First-principles data

formula  space group  system  functional  remark  result  observed
Ir5NiGe3Si3  #44  -  PBEsol  -  DOS near EF (about ±0.4 eV) 0.378 states/eV per atom  -
W3NbS4Te4  #6  -  vdW-DF-C09  -  DOS near EF (about ±0.4 eV) 0.356 states/eV per atom  -
Ru2Cu5Al5  #146  (0001) plane strained biaxially by +2%, remaining dimensions unchanged  AM05  -  DOS near EF (about ±0.4 eV) 0.450 states/eV per atom  -
Pd2PtCo3O6  #12  (010) plane strained biaxially by +0.75%  PBEsol  -  DOS near EF (about ±0.4 eV) 0.311 states/eV per atom; strain-induced change in total energy 1.701 meV atom⁻¹; ⟨σ∥⟩ (tension positive) 3.619 GPa  -
SrHfCo2Ga10  #47  -  PBEsol  -  DOS near EF (about ±0.4 eV) 0.310 states/eV per atom  -
HfWO4  #14  -  WC  -  DOS near EF (about ±0.4 eV) 0.555 states/eV per atom  -
MnPt3  #123  -  SCAN  not the ground state  DOS near EF (about ±0.4 eV) 0.744 states/eV per atom; maximum local spin moment 4.035 μ_B  MnPt3 (Cu3Au type, Pm-3m): ordered moment 3.6 μB (for Mn, 77 K, neutron diffraction and magnetization)
Y2Sc3InAs6  #8  -  r²SCAN  -  DOS near EF (about ±0.4 eV) 0.156 states/eV per atom  -